Calculated properties

- Ir(111) with a quarter monolayer of O adsorbed at fcc hollows in a (2×2) pattern, surface Ir atom (bonded to 9 Ir, and to Cl of the adsorbate; 1.2 Å below the adsorbate-free surface's top heavy atom; one of 2 alike) beside intact adsorbed BCl3, adsorption density 0.98 nm⁻²: PBEsol ΔSCF on r2SCAN+rVV10 geometries (remark: its lab check passed, but had no case like this; partly dissociated, with a bond stretched by over 18%; a bond of the surface opens) Ir 4f7/2 XPS peak position on a Fermi-referenced binding-energy scale calibrated with one measured line 60.52 eV, binding energy offset of the iridium 4f7/2 photoemission peak from the substrate's own peak -0.29 eV